crystal; symmetry; system; functional; remark; result
VPt7; Fm-3m; -; LAK; -; "density of states within about 0.2 eV of the Fermi level 1.344 states/eV per atom; spin polarisation near the Fermi level -13.25 %; largest spin moment on one atom 0.312 μB"
Fe5Pt4Ni; P4/mmm; -; BEEF-vdW; -; "density of states within about 0.2 eV of the Fermi level 0.669 states/eV per atom; spin polarisation near the Fermi level -46.51 %; largest spin moment on one atom 2.862 μB"
AuAg4CuSn4; Pm; -; GGA-PBEsol; -; density of states within about 0.2 eV of the Fermi level 0.321 states/eV per atom
ZrIrNiSn; R3m; +2.4% uniaxial deformation along [11-20], cell otherwise fixed; GGA-PBEsol; -; "density of states within about 0.2 eV of the Fermi level 0.746 states/eV per atom; mean Fermi velocity 3.118 10⁵ m/s; energy relative to the unstrained cell 5.445 meV/atom; uniaxial stress, positive in tension 5.121 GPa"
TiNbS; P4/nmm; -; r2SCAN+D3(BJ); -; density of states within about 0.2 eV of the Fermi level 0.539 states/eV per atom
Cr3Fe3Ga2; Pmmm; -; GGA-PBEsol; doubtful; "density of states within about 0.2 eV of the Fermi level 0.831 states/eV per atom; spin polarisation near the Fermi level -6.30 %; largest spin moment on one atom 2.028 μB"
ScHfIn; P4/nmm; -; vdW-DF-C09; -; density of states within about 0.2 eV of the Fermi level 0.880 states/eV per atom
NbWTe4; -; sheet, +2% uniaxial strain in its plane, at right angles to a shortest lattice vector; r²SCAN; -; "density of states within about 0.2 eV of the Fermi level 0.590 states/eV per atom; energy relative to the unstrained cell 3.245 meV/atom; uniaxial stress, positive in tension 1.535 N/m"
A15 niobium-germanium; Pm-3n; biaxially strained by -0.5% in the (111) plane; GGA-PBEsol; doubtful: the cells may differ in a second way, such as a distortion that only some of them made, so their differences needn't come from the stated change; "density of states within about 0.2 eV of the Fermi level 1.327 states/eV per atom; energy relative to the unstrained cell -0.070 meV/atom; mean in-plane stress, positive in tension -0.893 GPa"
RhCo7; Fm-3m; biaxially strained by +4.5% in the (001) plane; WC; -; "density of states within about 0.2 eV of the Fermi level 1.250 states/eV per atom; spin polarisation near the Fermi level -65.30 %; largest spin moment on one atom 1.843 μB; magnetocrystalline anisotropy (positive for an easy axis) -0.164 meV/atom; magnetocrystalline anisotropy per volume (positive for an easy axis) -2.305 MJ/m³; orbital moment of the most magnetic element 0.082 μB"
InAlSb2; P63mc; on the lattice of GaAlSb2; TPSS; -; density of states within about 0.2 eV of the Fermi level 0.342 states/eV per atom
Ti2Ag; I4/mmm; -; WC; -; "density of states within about 0.2 eV of the Fermi level 0.731 states/eV per atom; mean Fermi velocity 3.205 10⁵ m/s"